Computed values

r²SCAN gives Ge2S3 (P63/mmc) a least plasma energy over polarisations of 2.02 eV, a ratio of the second-greatest to the greatest of the three principal plasma energies of 1, a share of sunlight that a flat surface absorbs of 62 %, a plasmonic quality −ε1/ε2 at 1550 nm of 1.91, a reflectance at 1550 nm of 71 % and a contrast of the reflectance between polarisations at 1550 nm of 59 points. r²SCAN predicts that CaLa4O6 (C2/m) has a least plasma energy over polarisations of 0.17 eV, a ratio of the second-greatest to the greatest of the three principal plasma energies of 0.92, a share of sunlight that a flat surface absorbs of 61 %, a transmittance of daylight through a film 10 nm thick of 84 %, a plasmonic quality −ε1/ε2 at 633 nm of 0.36 and a reflectance at 633 nm of 34 %. r²SCAN predicts that Mg₆Ti₃O₅N₄ (P3̄m1, no. 164) has a least plasma energy over polarisations of 0.00 eV, a ratio of the second-greatest to the greatest of the three principal plasma energies of 1, a share of sunlight that a flat surface absorbs of 60 %, a transmittance of daylight through a film 200 nm thick of 20 %, a plasmonic quality −ε1/ε2 at 555 nm of 0.00 and a reflectance at 555 nm of 9 %. r²SCAN gives CuNi₈F₂₄ (Pmmm, no. 47) (wavelength: 555, thickness: 200) a least plasma energy over polarisations of 1.87 eV, a ratio of the second-greatest to the greatest of the three principal plasma energies of 0.97, a reflectance at 555 nm of 6 %, a plasmonic quality −ε1/ε2 at 555 nm of 0.00, a lightness L* of 34 and a redness a* of 23. r²SCAN predicts that Y5Ge13 (Cmme) (wavelength: 633, thickness: 10) has a least plasma energy over polarisations of 1.40 eV, a ratio of the second-greatest to the greatest of the three principal plasma energies of 0.95, a reflectance at 633 nm of 61 %, a plasmonic quality −ε1/ε2 at 633 nm of 0.28, a lightness L* of 81 and a redness a* of 1. r²SCAN gives YHfN₂ (Fd3̄m, no. 227) a least plasma energy over polarisations of 5.73 eV, a ratio of the second-greatest to the greatest of the three principal plasma energies of 1, a share of sunlight that a flat surface absorbs of 26 %, a transmittance of daylight through a film 10 nm thick of 89 %, a plasmonic quality −ε1/ε2 at 633 nm of 5.45 and a reflectance at 633 nm of 88 %. r²SCAN predicts that KTaO₂F (P3₁21, no. 152) has a least plasma energy over polarisations of 3.60 eV, a ratio of the second-greatest to the greatest of the three principal plasma energies of 1, a share of sunlight that a flat surface absorbs of 40 %, a transmittance of daylight through a film 10 nm thick of 89 %, a plasmonic quality −ε1/ε2 at 633 nm of 1.66 and a reflectance at 633 nm of 62 %. r²SCAN gives SrAg₆Al₄Ge₂O₁₂ (C2/m, no. 12) a least plasma energy over polarisations of 0.01 eV, a ratio of the second-greatest to the greatest of the three principal plasma energies of 1, a share of sunlight that a flat surface absorbs of 51 %, a transmittance of daylight through a film 10 nm thick of 98 %, a plasmonic quality −ε1/ε2 at 633 nm of 0.00 and a reflectance at 633 nm of 59 %.